First-principles data

| compound | case | theory | remark | result |
|---|---|---|---|---|
| Si(100)-(2×1) slab fully Cl-capped at the dimers, one Cl per dimer atom | etch step (*Si)2(*SiCl)Si• + CH3Cl(g) → (*Si)2(*SiCl)SiCl + CH3(g) (the dangling bond taking Cl from CH3Cl), 1.18 nm² slab cell | HSE06-D3(BJ)//r2SCAN+rVV10 with a CCSD(T) cluster correction | not checked against measurements | initial-state adsorption energy E_ads (negative values indicate binding) -0.27 eV; net reaction energy including product desorption, relative to the separated reactants -0.49 eV; energy of the adsorbed products relative to the separated reactants, before desorption -0.60 eV; E_des of the gaseous product 0.11 eV |
| α-cristobalite SiO2(101) with single silanols (one OH per surface Si) at 4.9 per nm² | reaction O-Ta(NMe2)4* + H → O-Ta(NMe2)3(NMeCH2)* + H2 (hydrogen abstraction by a radical; following O-H* + Ta(NMe2)5 → O-Ta(NMe2)4* + HNMe2; the grafted Ta is bonded to one O of the surface), in-plane supercell area 1.63 nm² | RPBE//r2SCAN+rVV10 | not checked against measurements | binding energy before reaction (negative if bound) 0.05 eV; overall reaction energy, from separated reactants to separated products -0.94 eV; E(adsorbed products) − E(separated reactants), before desorption -0.93 eV; product desorption energy -0.01 eV |
| H-covered Si(001)-2×1 | reaction SiCl2(g) + H* → SiHCl2* (insertion in a surface bond) at a surface Ge atom next to Si, in-plane supercell area 2.36 nm² | RPBE//r2SCAN+rVV10 | not checked against measurements | binding energy before reaction (negative if bound) 0.21 eV; reaction energy ΔE, separated reactants → product -1.20 eV |
| clean α-Al2O3(0001) surface | ligand transfer O* + COCl2 → O-COCl* + Cl*, which hands Cl to a top Al atom (originally bonded to 3 O), 1.37 nm² slab cell | rev-vdW-DF2//r2SCAN+rVV10 | not checked against measurements | initial-state adsorption energy E_ads (negative values indicate binding) -0.85 eV; ΔE_rxn (separated reactants → product) -2.31 eV; ΔE (separated reactants → product, best site) -2.38 eV |
| Si3N4(0001) (β phase) covered by NH2 at 6.0 per nm² and NH at 6.0 per nm² | etch step (*N)2(*NH)Si(NH2) + COF2(g) → (*N)2(*NH)SiF + NH2(COF)(g) (COF2 replacing NH2), 1.50 nm² slab cell | RPBE//r2SCAN+rVV10 | not checked against measurements | initial-state adsorption energy E_ads (negative values indicate binding) 0.11 eV; net reaction energy including product desorption, relative to the separated reactants -1.73 eV; energy of the adsorbed products relative to the separated reactants, before desorption -1.85 eV; E_des of the gaseous product 0.12 eV |
| H-covered 4H-SiC(000-1) | reaction SiH2(g) + H* → SiH3* (insertion in a surface bond) at a surface C atom, in-plane supercell area 0.98 nm² | HSE06-D3(BJ)//r2SCAN+rVV10 | not checked against measurements; a structure isn't fully relaxed | binding energy before reaction (negative if bound) -0.59 eV; reaction energy ΔE, separated reactants → product -3.08 eV |
| H:GaP(001)-2×2 | reaction SiH4(g) + H* → SiH3* + H2(g) (exchange with a surface group; the molecule's H atom bonds to the surface group's H atom, and the rest of the molecule stays on the surface) at a surface P atom, 1 H/dimer, cell area 1.18 nm² | ωB97M-V//r2SCAN+rVV10 | not checked against measurements | binding energy before reaction (negative if bound) -0.32 eV; overall reaction energy, from separated reactants to separated products 0.52 eV; E(adsorbed products) − E(separated reactants), before desorption 0.47 eV; product desorption energy 0.05 eV |
| Cl-covered Ge(111) | reaction SiH2Cl2(g) + Cl* → H* + SiHCl3(g) (exchange with a surface group; the two bonds swap partners) at a surface Ge atom, in-plane supercell area 1.25 nm² | RPBE//r2SCAN+rVV10 | not checked against measurements | binding energy before reaction (negative if bound) 0.14 eV; overall reaction energy, from separated reactants to separated products -0.45 eV; E(adsorbed products) − E(separated reactants), before desorption -0.28 eV; product desorption energy -0.17 eV |
| clean GaAs(001)-c(4×4)β | reaction SiH4(g) → SiH3* + H* (dissociative adsorption) at the two atoms of one dimer (bare As and bare As), the dimer is the middle one of its block, 1.28 nm² cell | r2SCAN+rVV10 | not checked against measurements | binding energy before reaction (negative if bound) -0.25 eV |